Calculated properties

| Compound | Case | Functional | Remark | Result |
|---|---|---|---|---|
| In-Ga-O in the amorphous phase (In:Ga at. ratio 1:2) | O atom (bonded to 3 Ga; 3.90 Å from the defect) at an O vacancy holding one H (charge -1; as H on metal; the missing O was bonded to 3 Ga; nearest metals Ga at 1.6 Å, Ga at 2.1 Å, Ga at 2.9 Å, In at 3.1 Å and In at 3.4 Å) | LAK on r2SCAN geometries | such values missed their lab check; a learned potential made the glass; metals trap two of the electrons, and in HSE06 such forms are almost never as stable as charge +1; includes a lasting rearrangement of the glass | quadrupole coupling C_Q of ¹⁷O 5.16 MHz |
| amorphous In-Ga-Zn oxide (In:Ga:Zn = 1:2:1) | O atom (bonded to 2 Ga and 1 Zn; 3.45 Å from the defect) at an O vacancy holding two H (charge 0; as two H on metals; the missing O was bonded to 2 Ga and 1 Zn; nearest metals Ga at 1.7 Å, Zn at 2.6 Å, Ga at 2.6 Å, Ga at 3.1 Å and Ga at 3.1 Å) | DFT-r2SCAN | such values missed their lab check; a learned potential made the glass; includes a lasting rearrangement of the glass | quadrupole coupling C_Q of ¹⁷O 5.62 MHz; field-gradient asymmetry η 0.56 |
| In-Ga-O in the amorphous phase (In:Ga at. ratio 1:1) | O atom (bonded to 2 In and 2 Ga; 2.67 Å from the defect) at an O vacancy holding two H (charge 0; as two H on metals; the missing O was bonded to 3 Ga; nearest metals Ga at 1.6 Å, Ga at 2.1 Å, Ga at 2.4 Å, In at 3.3 Å and Ga at 3.4 Å) | DFT-r2SCAN | such values missed their lab check; a learned potential made the glass; includes a lasting rearrangement of the glass | quadrupole coupling C_Q of ¹⁷O 2.86 MHz; field-gradient asymmetry η 0.23 |
| amorphous indium gallium zinc oxide with an atomic ratio of In:Ga:Zn = 4:1:1 | O atom (bonded to 1 In, 1 Ga and 1 Zn; 3.51 Å from the defect) at an O vacancy (charge +2; the missing O was bonded to 2 In and 1 Ga; nearest metals In at 2.5 Å, Ga at 2.6 Å, In at 2.6 Å, In at 3.2 Å and In at 3.5 Å) | LAK on r2SCAN geometries | such values missed their lab check; a learned potential made the glass | quadrupole coupling C_Q of ¹⁷O 4.32 MHz |
| amorphous In-Zn oxide (In:Zn = 2:1) | O atom (bonded to 4 In at 2.15 to 2.51 Å), defect-free, quenched sample 6 | HSE06 on r2SCAN geometries | such values missed their lab check; a learned potential made the glass | quadrupole coupling C_Q of ¹⁷O 2.60 MHz |
| amorphous indium gallium zinc oxide with an atomic ratio of In:Ga:Zn = 2:1:2 | O atom (bonded to 3 In and 1 Ga; 3.11 Å from the defect) at an O vacancy (charge +2; the missing O was bonded to 2 In and 1 Ga; nearest metals Ga at 2.0 Å, In at 2.2 Å, In at 2.5 Å, Ga at 3.3 Å and Zn at 3.6 Å) | HSE06 on r2SCAN geometries | such values missed their lab check; a learned potential made the glass; includes a lasting rearrangement of the glass | quadrupole coupling C_Q of ¹⁷O 2.27 MHz |
| In2O3 with an amorphous structure | O atom (bonded to 4 In at 2.11 to 2.43 Å), quenched sample no. 7, free of defects | HSE06 on r2SCAN geometries | such values missed their lab check; a learned potential made the glass | quadrupole coupling C_Q of ¹⁷O -2.36 MHz |
| amorphous indium gallium zinc oxide with an atomic ratio of In:Ga:Zn = 3:2:1 | O atom (bonded to 4 In; 3.89 Å from the defect) at interstitial H (charge -1; as H on metal; nearest metals In at 1.8 Å, In at 1.9 Å, In at 2.7 Å, In at 3.0 Å and Zn at 3.2 Å) | HSE06 on r2SCAN geometries | such values missed their lab check; a learned potential made the glass; usually not the lowest form at this charge | quadrupole coupling C_Q of ¹⁷O 2.30 MHz |
| amorphous indium gallium zinc oxide with an atomic ratio of In:Ga:Zn = 1:4:1 | O atom (bonded to 2 In, 1 Ga and 1 Zn; 2.78 Å from the defect) at an O vacancy (charge +2; the missing O was bonded to 3 In and 1 Ga; nearest metals In at 2.4 Å, In at 2.5 Å, In at 2.5 Å, Ga at 2.5 Å and Ga at 3.2 Å) | HSE06 on r2SCAN geometries | such values missed their lab check; a learned potential made the glass; includes a lasting rearrangement of the glass | quadrupole coupling C_Q of ¹⁷O 2.11 MHz |
| In-Zn-O in the amorphous phase (In:Zn at. ratio 5:1) | O atom (bonded to 2 In and 2 Zn; 2.93 Å from the defect) at an O vacancy holding two H (charge 0; as two H on metals; the missing O was bonded to 3 In; nearest metals In at 2.0 Å, In at 2.3 Å, In at 2.5 Å, Zn at 2.9 Å and In at 3.4 Å) | DFT-r2SCAN | such values missed their lab check; a learned potential made the glass | quadrupole coupling C_Q of ¹⁷O -0.94 MHz; field-gradient asymmetry η 0.71 |
| In-Zn-O in the amorphous phase (In:Zn at. ratio 1:2) | O atom (bonded to 3 In and 1 Zn; 3.41 Å from the defect) at an O vacancy holding one H (charge +1; as H on metal; the missing O was bonded to 4 Zn; nearest metals Zn at 1.9 Å, Zn at 1.9 Å, Zn at 2.0 Å, Zn at 2.5 Å and Zn at 3.5 Å) | LAK on r2SCAN geometries | such values missed their lab check; a learned potential made the glass; the sign means little, as η is near 1 | quadrupole coupling C_Q of ¹⁷O -1.61 MHz |
| amorphous Ga-Zn oxide (Ga:Zn = 5:1) | O atom (bonded to 3 Ga; 2.65 Å from the defect) at an O vacancy holding one H (charge +1; as H on metal; the missing O was bonded to 3 Ga and 1 Zn; nearest metals Ga at 1.7 Å, Ga at 2.1 Å, Ga at 2.3 Å, Zn at 2.8 Å and Ga at 3.5 Å) | HSE06 on r2SCAN geometries | such values missed their lab check; a learned potential made the glass | quadrupole coupling C_Q of ¹⁷O 5.92 MHz |